Computed values

Calculations on Ta2PtAl3 (R-3m) with PBEsol yield a lowest optical phonon at the zone centre (negative if imaginary) of 89.43 cm⁻¹.

With PBEsol, we obtain for YTiPt (#129) (in the unit cell of YScPt) a resistivity times mean free path, ρλ (along c) of 19.45 10⁻¹⁶ Ω m².

With LDA, we obtain for CsTaAs2 (#122) a volume of 35.5 Å³/atom.

Calculations on K2Ti2O5 (#12) with r2SCAN yield a formation energy of -2.92 eV/atom.

With r2SCAN, we obtain for BeMg2Zn2Te5 (#160) (ε_[1-100] = +1.2%, uniaxial) a lowest optical phonon at the zone centre (negative if imaginary) of 28.41 cm⁻¹, a mean electronic relative permittivity of 6.406 and a long-wavelength refractive index (mean over directions) of 2.531.

With PBEsol, we obtain for RbVOBr2Cl2 (#5) a transverse speed of sound in a polycrystal of 1.091 km/s and an elastic Debye temperature of 119.5 K.

Calculations on Hf3PbO8 (#71) with r2SCAN yield a density of 9.318 g/cm³, a mean distance to the nearest neighbour of 2.092 Å, a lattice constant a of 6.530 Å, a lattice constant b of 6.873 Å, a lattice constant c of 6.914 Å and a mean distance from Pb to its 6 nearest neighbours of 2.167 Å.

Calculations on Sc3NbO (Pm-3m) with SCAN+rVV10 yield a density of states within about 0.2 eV of the Fermi level of 1.183 states/eV per atom.